Simulation summary

Task: estimate the r2SCAN result for a Ga atom (bonded to 4 O; 3.37 Å from the defect) at an O vacancy (charge +2; the missing O was bonded to 1 In and 3 Zn; nearest metals Zn at 2.2 Å, In at 2.2 Å, Zn at 2.4 Å, Zn at 2.5 Å and Zn at 3.3 Å) in amorphous InGaZnO$_4$ (remark: not checked against measurements; a learned potential made the glass; without the cell's charged background, about 0.2 eV higher per unit of positive charge; with the core hole its sign may differ).
Answer: initial-state Ga 1s binding-energy shift (relative to its element's mean in the defect-free film) 0.08 eV and initial-state Ga 1s binding-energy shift (relative to the same atom without the defect) 0.13 eV